DFT results

formula & symmetry & case & theory & remark & result & lab value \\
\hline
MgGeNSb & P3m1 & - & DFT (r2SCAN) & - & density of states within about 0.4 eV of the Fermi level 0.050 states/eV per atom & - \\
GePb$_{3}$Sn$_{2}$ (010) surface & Imm2, No. 44 & 13.9 Å slab & DFT (r2SCAN) & doubtful: it includes the strain energy of another functional's geometry & surface energy 0.5 J/m² & - \\
IrRh$_{5}$ (100) surface & C2/m, No. 12 & 13.3 Å slab & MACE-MPA-0 (machine-learned potential) & - & surface energy 2.0 J/m² & - \\
thortveitite-type In$_{2}$O$_{7}$Si$_{2}$ & - & - & DFT-LDA & - & formation energy -2.6 eV per atom & - \\
Al$_{3}$As$_{6}$Ga$_{2}$In (010) surface & Cm, No. 8 & 12.2 Å slab & HSE06@PBE & - & theoretical band gap 1.5 eV & - \\
wurtzite CdS & P6$_{3}$mc, No. 186 & Al$_\text{Cd}$, 1 in every 18 substituted & DFT (r2SCAN) & doubtful & substitution energy 0.1 eV & - \\
ordered Cd$_{0.5}$Zn$_{0.5}$Se (11-20) surface & P3m1, No. 156 & 4.1 Å slab & DFT-LDA & - & ionization potential 6.1 eV & - \\
SrTe & - & (001) surface slab, around 13 angstroms thick, outermost strontium swapped out for tin & HSE06@PBE & - & ionization potential 5.0 eV & - \\
4H hexagonal Ag (0001) surface & - & 16.9 Å slab & DFT (r2SCAN) & doubtful: it includes the strain energy of another functional's geometry & surface energy 0.9 J/m² & Ag (Fm-3m): mean surface energy 1.13 J/m² (solid-vapor) \\
TaVO5 & Pmn21 & (100) surface, 7.5 Å film & DFT (PBE) & - & ionization potential 6.8 eV & - \\
ordered In$_{0.5}$Al$_{1.5}$O$_{3}$ & R3, No. 146 & Pb$_\text{Al}$ (site 3 of 3), 1 in every 12 substituted & DFT (PBEsol) & - & substitution energy 8.1 eV & - \\
ordered PtGe$_{0.5}$Si$_{0.5}$ (110) surface & P4mm, No. 99 & 7.3 Å slab & MACE-MPA-0 (machine-learned potential) & - & surface energy 0.7 J/m² & - \\
Al$_{3}$Co & Pm-3m, No. 221 & - & DFT (r2SCAN) & doubtful & mean Fermi velocity 5.787 10⁵ m/s & - \\
Co2Pd & - & (001) film, about 12 Å thick ({110} on the underlying cubic axes), with Ni for the outermost Co & DFT (PBEsol) & - & net magnetic moment 1.1 μB per atom & - \\
AlCu$_{3}$In$_{2}$O$_{6}$ & C2/m, No. 12 & - & MACE-MPA-0+D3(BJ) (machine-learned potential) & without LO-TO splitting & highest zone-center phonon frequency 701 cm⁻¹ & - \\
Cd$_{2}$S$_{2}$SeZn (100) surface & Imm2, No. 44 & 4.1 Å slab & HSE06@PBE & - & electron affinity 3.4 eV & - \\